Simulation summary

Zr₄CoAg(1 1 0) surface (P4/mmm, no. 123), 6.8 Å film / HSE06 (remark: doubtful: the cells may be in different spin or electronic states, so their differences needn't come from the stated change) / degree of spin polarisation around EF: -5.54 %
ordered ZnS₀.₅Se₀.₂₅Te₀.₂₅ (Pmm2, no. 25), neutral antisite S on the Te sublattice, 32-atom cell, from the pure elements / r2SCAN / energy of formation: -0.95 eV